BH$_2$OC(CF$_3$)(CHC(CF$_3$)(O))(ads) → BHOC(CF$_3$)(CHC(CF$_3$)(O))(ads) + H(ads) on Rh(100) by harmonic transition-state theory on r²SCAN+rVV10//rev-vdW-DF2 (remark: the same calculation in rev-vdW-DF2 missed its lab check on barriers) → log10 of the reverse rate constant in s⁻¹ at 300 °C, per site at unit coverages 6.8, log10 of the reactive sticking coefficient at 300 °C 0.0
the reaction CH3CH2I* → CH2CH2I* + H* on Ru(0001) precovered with 1.9 (MeCp) per nm², 1.59 nm² cell by harmonic transition-state theory on rev-vdW-DF2 (remark: this method missed its lab check on clean surfaces' barriers; an adsorbed state may be short-lived; the saddle is mainly another motion than the bond's breaking; further bonds break past the saddle) → log10 of the reverse rate constant in s⁻¹ at 300 °C, per site at unit coverages 13.1
the reaction CH3OH* → CH3* + OH* on Ir(111) precovered with 3.9 CO per nm², 1.03 nm² cell by harmonic transition-state theory on RPBE//rev-vdW-DF2 → log10 of the reverse rate constant in s⁻¹ at 300 °C, per site at unit coverages -2.7, log10(s$_r$) at 300 °C, with s$_r$ the reactive sticking coefficient without blocking by the layer -24.0